OH-bearing amorphous Al<sub>2</sub>O<sub>3</sub> in reconstructed form, with OH exchanged for Cl at 5.4 per nm², recoil ejection of AlCl from the surface, kick along the outward normal to the group fragment of 1 Al and 1 Cl as a whole with ligands that it shared with its neighbours, which has 3 Al-O and 1 Cl-Al bonds to the surface and whose Al lies 3.80 Å below the highest atom, 1.11 nm² cell at 0 K, one trajectory after a recoil of 28.84 eV | r2SCAN molecular dynamics (remark: a learned potential made the glass) | largest displacement in the slab (as the fragment of 1 Al and 1 Cl comes clear): 3.87 Å
rutile titanium(IV) oxide, defect pair of Ga at the Ti position and an O-site vacancy, charge +1, atom: Ti with 5 O at 1.78 to 1.93 Å, 2.3 Å from the defect | HSE06 ΔSCF on r2SCAN geometries (remark: such values missed their lab check, which had only other elements) | E<sub>B</sub>(Ti 2p) − E<sub>B</sub>(Ti 2p, perfect crystal): -0.39 eV
Si-O bond breaking by H2O, with assistance from H<sub>3</sub>PO<sub>4</sub>, in the water-solvated SiF<sub>3</sub>-OSi(OSiH<sub>3</sub>)<sub>3</sub> cluster model of SiO<sub>2</sub>, with 3 extra explicit water molecules and 1 M etchant, via an associative route | ωB97M-V/SMD//B3LYP-D4 (remark: this method missed its lab check; no saddle was found, so a constrained structure stands in for it) | ΔG of TS1 for Si-O bond formation at 25 °C with respect to the separate reactants: 26.3 kJ mol⁻¹
ZrCl<sub>4</sub> adsorbed on the clean TiC(100) surface, undissociated, 0.82 molecules/nm² | rev-vdW-DF2 | shortest Zr(adsorbate)-C(surface) bond length: 2.12 Å
near-interface Ge dangling bond with three Ge–Si back bonds in the SiO<sub>2</sub>/unstrained Si<sub>0.75</sub>Ge<sub>0.25</sub>(001) system, 0.5 Å into the Si0.75Ge0.25 from interface 2, total charge 0, reaction: Ge• + HF → Ge-F + H | r2SCAN + transition-state theory with a kT/h prefactor (remark: one path at one site in one model; not checked against measurements) | decadic logarithm of the forward rate constant in 1/s, corrected for zero-point energy, at 125 °C: -8.1 | decadic logarithm of the forward rate constant in 1/s, corrected for zero-point energy, at 400 °C: 0.7 | log10 of the ZPE-corrected reverse rate constant in s⁻¹ at 125 °C: 8.3 | log10 of the ZPE-corrected reverse rate constant in s⁻¹ at 400 °C: 10.4
ruthenium monosilicide (RuSi) (Pm-3m), Ar trapped at a vacancy of Ru, Ar surrounded by 8 Si and 6 Ru, including the cost of creating the vacancy, relative to gas-phase Ar and pure elemental Ru | r²SCAN (remark: not checked against measurements) | solution energy without ZPE correction: 10.84 eV | ZPE-corrected solution energy: 10.88 eV
zincblende indium monophosphide (F-43m), defect pair of Sn at the In position and a P-site vacancy, charge 0, atom: P with 3 In at 2.56 to 2.57 Å and 1 Sn at 2.64 Å, 2.6 Å from the defect | r2SCAN ΔSCF (remark: such values missed their lab check, which had only other elements; one k-point can split like atoms by about 0.3 eV) | E<sub>B</sub>(P 2p) − E<sub>B</sub>(P 2p, perfect crystal): -0.03 eV | P 2p initial-state CLS vs. defect-free bulk: 0.04 eV | final-state contribution to the P 2p core-level shift relative to the perfect crystal: -0.07 eV
amorphous GaZnO_x (Ga/Zn = 5/1), O atom (bonded to 3 Ga; 2.88 Å from the defect) at an O vacancy with one H 4.0 Å away (charge +1; as H on metal; the missing O was bonded to 3 Ga; the metals nearest to the vacant site are Ga at 1.7 Å, Ga at 2.1 Å, Ga at 2.4 Å, Ga at 3.0 Å and Ga at 3.4 Å) | r²SCAN (remark: such values missed their lab check; a learned potential made the glass; includes a lasting rearrangement of the glass) | ¹⁷O QCC (C_Q): 5.62 MHz | EFG asymmetry parameter η: 0.55